Simulation summary

HSE06, with the vacuum from r²SCAN+rVV10 gives the (001) surface of V2O5·3H2O [P1] a depth of the HSE06 conduction band edge below the vacuum level at the most stable surface of 7.31 eV. r2SCAN meta-GGA gives PaCoC [#131] an atomic volume of 15.1 A^3/atom. r2SCAN meta-GGA predicts that Ca2Mg6ZnN6 [#194] has a theoretical density of 3.13 g/cm^3, an E_compound − E_competing phases of 37 meV per atom and an atomization energy per atom of 3.84 eV per atom. r²SCAN+D4 gives TaSe2 [#40] a magnetization M of 0.00 Bohr magnetons per atom. r2SCAN meta-GGA predicts that KUO3 [#221] has a theoretical density of 6.77 g/cm^3, an E_compound − E_competing phases of -68 meV per atom and an atomization energy per atom of 6.17 eV per atom. r2SCAN meta-GGA predicts that Ta2ReN [R-3m] has a B_0 of 311 GPa. evGW0 predicts that SiSF2 [#38] has a calculated electronic band gap of 7.79 eV. r2SCAN meta-GGA predicts that Cu3Rh2IrO6 [#12] has a theoretical density of 7.98 g/cm^3 and an atomization energy per atom of 4.62 eV per atom.